Simulation summary

triclinic C20H13Br2P [No. 2] was studied in r2SCAN+rVV10, where its electron effective mass equals 3.60 m_0.

trigonal PbPuRuO6 [No. 163] was studied in DFT-r2SCAN, where its m_h* (ab plane) equals 5.0 m_0 and its m*_h,∥c equals 3.0 m_0.

Within r2SCAN+rVV10, tetragonal Cs2HgAlBr5 [No. 107] is found to have a band center ε_4p − E_VBM of occupied Br states of -1.66 eV.

Within DFT-r2SCAN, rhombohedral Ti2FeIrSb2 [No. 160] is found to have a worst-axis ρ_0λ of 45.2 ×10⁻¹⁶ Ω m² and a degree of transport spin polarisation of -88 %.

La8Ga2Sn [C2/m] was studied in DFT-r2SCAN, where its average net Bader charge per La atom equals 0.62 e, its average net Bader charge per Ga atom equals -1.62 e and its average net Bader charge per Sn atom equals -1.75 e.

Within r2SCAN shifted to the HSE06 gap with spin–orbit coupling, NaSbI4 [C2/m] is found to have a refractive index at 53° from [001] at a wavelength of 589 nm of 2.91, a 589 nm refractive index along an indicatrix axis inclined at 24° to a of 3.01 and a RI at 589 nm (along b) of 3.29.

cubic Li2AuSb [No. 216] was studied in DFT-r2SCAN, where its formation energy per atom equals -0.6 eV/atom.

MnSc2VO6 [P1] was studied in r2SCAN+U, where its Curie–Weiss θ equals 16 K.

Within DFT-r2SCAN, Zr6RhIn2 [P-62m] is found to have a density of electronic states at ε_F of 1.00 per eV per atom.

paraelectric SbSI [No. 62] was studied in r2SCAN+rVV10, where its formation energy per atom equals -0.4 eV/atom. In the lab, SbSI (phase not stated) shows a formation enthalpy of -25.4 kcal/mol (vapour pressure measurement).

monoclinic Ca3(SeO3)2I2 [No. 15] was studied in DFT-r2SCAN, where its shortest Se–O bond length equals 1.67 Å, its shortest Ca–O bond length equals 2.32 Å and its shortest Ca–I bond length equals 3.21 Å.

monoclinic Na2Si3O7 [No. 15] was studied in DFT-HSE06, where its calculated bandgap energy equals 6.8 eV.

Within DFT-r2SCAN, La2RhPt7P [Amm2] is found to have a mean Bader atomic volume of lanthanum of 19.8 Å³, a mean Bader atomic volume of rhodium of 19.6 Å³, a mean Bader atomic volume of platinum of 18.6 Å³ and a mean Bader atomic volume of phosphorus of 13.4 Å³.

orthorhombic Y3Mg9Ag2 [No. 71] was studied in DFT-r2SCAN, where its single-crystal elastic constant C11 equals 83.2 GPa, its single-crystal elastic constant C12 equals 35.4 GPa, its single-crystal elastic constant C13 equals 25.8 GPa, its single-crystal elastic constant C22 equals 67.1 GPa, its single-crystal elastic constant C23 equals 41.5 GPa and its single-crystal elastic constant C33 equals 74.8 GPa.

Within DFT-r2SCAN, Ba3Pd3Ge [Cmcm] is found to have a V/N of 28 Å^3/atom.

monoclinic Sr2FeAs2O6 [No. 12] was studied in r2SCAN+U shifted to the HSE06 gap, where its direct absorption onset at α = 1 μm⁻¹ equals 3.98 eV, its calculated offset of the absorption onset above the band gap equals 0.72 eV, its direct absorption onset at α = 10 μm⁻¹ equals 4.33 eV, its direct contribution to the absorption coefficient at 589 nm equals 0.00 per μm and its ideal PCE at 0.5 μm absorber thickness (direct transitions only) equals 0.4 %.